LDA run on Al3AsSb2 (P3m1) finished: lowest zone-centre optic mode frequency (negative when imaginary) = 48.30 cm^-1
Stillinger-Weber (force field) run on Hg3SSeTe (P3m1) finished: lowest zone-centre optic mode frequency (negative when imaginary) = 35.44 cm^-1
PET-OMat-S (machine-learned potential) run on W2CoNiSi8 (P2/m) finished: lowest zone-centre optic mode frequency (negative when imaginary) = -71.75 cm^-1
PBEsol run on ordered Mg0.5Zn0.5O (Pmn2_1), -0.5% biaxial strain in the (001) plane finished: lowest zone-centre optic mode frequency (negative when imaginary) = 70.33 cm^-1, mean electronic dielectric constant ε_∞ = 3.686, mean long-wavelength refractive index = 1.920
MACE-MPA-0 (machine-learned potential) run on HfSi5C6 (Pm) finished: lowest zone-centre optic mode frequency (negative when imaginary) = 67.35 cm^-1
PBEsol run on fluorite-type PtSn2, on the lattice of PtIn2 finished: lowest zone-centre optic mode frequency (negative when imaginary) = 143.7 cm^-1
PBE run on BaFI (F-43m), at 4 GPa finished: lowest zone-centre optic mode frequency (negative when imaginary) = 11.56 cm^-1
PBE+D3(BJ) run on WMoS2Se2 (P-6m2), +3.6% biaxial strain in the (0001) plane, other dimensions held finished: lowest zone-centre optic mode frequency (negative when imaginary) = 26.86 cm^-1
PET-OMat-S (machine-learned potential) run on Sn2SbI (P3m1) finished: lowest zone-centre optic mode frequency (negative when imaginary) = 46.26 cm^-1
PBEsol run on In2GaP3 (I-4m2) finished: lowest zone-centre optic mode frequency (negative when imaginary) = 63.04 cm^-1
r²SCAN run on ordered Mg0.5Hg0.5Se0.5Te0.5 (R3m), -3% uniaxial strain along [1-100] finished: lowest zone-centre optic mode frequency (negative when imaginary) = 30.38 cm^-1
PBEsol run on Na4TiP2O9 (Cmme), +2% uniaxial strain along [001] finished: lowest zone-centre optic mode frequency (negative when imaginary) = -82.79 cm^-1
PBE run on BeZnO2 (P3m1), -1% uniaxial strain along [1-100] finished: lowest zone-centre optic mode frequency (negative when imaginary) = 176.6 cm^-1, mean electronic dielectric constant ε_∞ = 3.856
PET-OMat-S (machine-learned potential) run on beta1-Ni3Si finished: lowest zone-centre optic mode frequency (negative when imaginary) = 191.2 cm^-1
revPBE run on NiPd2Zn (P4/mmm) finished: lowest zone-centre optic mode frequency (negative when imaginary) = 19.70 cm^-1
LDA run on Ga2CS (P3m1) finished: lowest zone-centre optic mode frequency (negative when imaginary) = 98.62 cm^-1
rev-vdW-DF2 run on AgPO3 (R3m) finished: lowest zone-centre optic mode frequency (negative when imaginary) = -129.3 cm^-1
EAM (force field) run on FeCo2Ni3 (C2/m) finished: lowest zone-centre optic mode frequency (negative when imaginary) = 159.4 cm^-1
MACE-MPA-0+D3(BJ) (machine-learned potential) run on CuPt-ordered In0.5Ga0.5P, +0.75% biaxial strain in the (0001) plane finished: lowest zone-centre optic mode frequency (negative when imaginary) = 66.27 cm^-1
PBE run on LuAl3O6 (R3), on the lattice of GaAl3O6 finished: lowest zone-centre optic mode frequency (negative when imaginary) = 160.2 cm^-1
PET-OMAD-S (machine-learned potential) run on Ta3VSe10 (Amm2) finished: lowest zone-centre optic mode frequency (negative when imaginary) = -38.60 cm^-1
PET-OMat-S (machine-learned potential) run on HfZrN2 (P-6m2) finished: lowest zone-centre optic mode frequency (negative when imaginary) = 119.5 cm^-1
PBEsol run on Mg2CdZn3O6 (Cm), -0.75% uniaxial strain along [001] finished: lowest zone-centre optic mode frequency (negative when imaginary) = 59.99 cm^-1
PET-OMat-S (machine-learned potential) run on InGa4AlAs6 (P3m1) finished: lowest zone-centre optic mode frequency (negative when imaginary) = 33.07 cm^-1